{"formula": "lanthanum tin oxide La3SnO3", "sg": "P-1, No. 2", "case": "selenium substitutional on oxygen (site 3 of 3), 1 in 12", "xc": "r²SCAN", "length of lattice vector a [Å]": 4.018, "lattice parameter b [Å]": 7.482, "cell parameter along the c axis [Å]": 11.54, "average nearest-neighbor distance at the 4-coordinate dopant site [Å]": 2.904, "atomic volume change ΔΩ/Ω0 [%]": 3.620}
{"formula": "intermetallic UAuSn", "sg": "P63/mmc, No. 194", "xc": "LDA", "magnetic moment [μB/atom]": 0.85}